{"compound": "H2O/2OH defect from one additional water molecule in a-InGaZnO4 (3 K/ps quench)", "system": "at a site beside a void where it rests at charge 0 as two hydroxyls, with O bonded to Ga at 1.91 Å, Zn at 2.01 Å, Zn at 2.09 Å, and O bonded to Ga at 2.01 Å, In at 2.26 Å", "method": "DD-PBE0", "remark": "a learned potential made the glass; not checked against measurements, and a related check on crystals missed; one site in one model", "energy as two hydroxyls less that as the whole molecule [eV]": -1.19}